Simulation summary

amorphous In-Ga-Zn-O (In:Ga:Zn = 5:1:3), Zn atom (bonded to 5 O; to 4 O without the defect; 3.66 Å from the defect) at an O vacancy with one H 3.7 Å away (charge +1; as H on metal; the missing O was bonded to 3 In and 1 Zn; the metals nearest to the vacant site are Zn at 1.6 Å, In at 2.1 Å, In at 2.6 Å, Zn at 3.0 Å and In at 3.0 Å) by LAK on r2SCAN geometries (remark: such values missed their lab check; a learned potential made the glass) -> ⁶⁷Zn quadrupole coupling C_Q (eQV_zz/h) 35.6 MHz
amorphous In-Ga-Zn-O (In:Ga:Zn = 1:3:6), Zn atom (bonded to 3 O and 1 H; to 4 O without the defect; 1.72 Å from the defect) at an O vacancy holding one H (charge +1; as H on metal; the missing O was bonded to 1 Ga and 2 Zn; nearest metals Zn at 1.8 Å, Ga at 1.8 Å, Ga at 2.8 Å, Zn at 2.9 Å and Zn at 3.4 Å) by r2SCAN (remark: such values missed their lab check; a learned potential made the glass) -> ⁶⁷Zn quadrupole coupling C_Q (eQV_zz/h) -11.5 MHz, electric field gradient asymmetry parameter 0.83